First-principles data

crystal & symmetry & case & functional & remark & result \\
\hline
Pb$_{2}$Ge$_{2}$S$_{3}$Se & R$\bar{3}$m, No. 166 & - & PET-OMAD-S (machine-learned potential) & - & E$_{f}$ -0.39 eV per atom \\
ScInGaN$_{3}$ & P3m1, No. 156 & - & MACE-MPA-0 (machine-learned potential) & without LO-TO splitting & highest Γ-point phonon frequency 563 cm-1 \\
monoclinic Pb3STeSe & C2/m, #12 & - & DFT-PBEsol & - & bulk elastic modulus 51 GPa \\
AlSiS & R$\bar{3}$m, No. 166 & at 2 GPa & r²SCAN+rVV10 & - & calculated band gap 0.99 eV \\
RuCu$_{2}$Al & F$\bar{4}$3m, No. 216 & - & DFT (r2SCAN) & - & cell volume per atom 12.6 Å^3/atom \\
Ti$_{4}$CuZn & P4/mmm, No. 123 & - & DFT (r2SCAN) & - & ρ 5.671 g cm⁻³; average nearest-neighbor distance ⟨d$_{NN}$⟩ 2.722 Å; unit cell dimension a 2.954 Å; unit-cell edge length c 10.75 Å; ⟨d⟩ from the Cu site to its 8 NNs 2.694 Å \\
Hg$_{3}$Se$_{2}$Te & Pmm2, No. 25 & - & DFT-PBEsol & - & calculated band gap 0.00 eV \\
VTa3Nb2C3 & P3m1 & - & AM05 & doubtful & electronic DOS in a window of about ±0.2 eV centered on the Fermi energy 0.340 states/eV per atom \\
BaHfP2 & C2/m & - & r²SCAN+SOC & - & calculated band gap 0.00 eV \\
SrCa$_{2}$Te$_{3}$ & P$\bar{3}$m1, No. 164 & - & DFT-PBEsol & - & calculated direct band gap 2.351 eV \\
Mg$_{2}$Zn$_{2}$STe$_{2}$Se & Pm, No. 6 & - & DFT (r2SCAN) & - & cell volume per atom 26.7 Å^3/atom \\
TaNiGa & I4mm, No. 107 & - & DFT (r2SCAN) & - & electronic DOS in a window of about ±0.2 eV centered on the Fermi energy 0.483 states/eV per atom; Fermi-surface average of v$_{F}$ 5.009 10⁵ m/s; Drude plasma energy ħω_p averaged over directions 5.047 eV; intraband plasma energy for polarisation parallel to the basal plane 4.973 eV; free-carrier plasma energy in the c direction 5.192 eV; mean ρ$_{0}$ × λ over crystal directions 10.76 10⁻¹⁶ Ω m² \\
AuIrS$_{2}$ & R$\bar{3}$m, No. 166 & - & DFT-PBEsol & - & Debye characteristic temperature from elastic data 248.4 K \\
ZnNiP & I4/mmm, No. 139 & on the lattice of MgNiP & r²SCAN+rVV10 & - & calculated band gap 0.00 eV \\
α-Ti & P63/mmc & - & hybrid DFT (HSE06) & - & lowest Γ-point phonon frequency excluding acoustic modes (imaginary reported as negative) 59.97 cm-1 \\
SnTiSi$_{2}$O$_{7}$ & C2, No. 5 & on the lattice of SnZrSi2O7 & DFT-PBEsol & - & calculated band gap 1.71 eV \\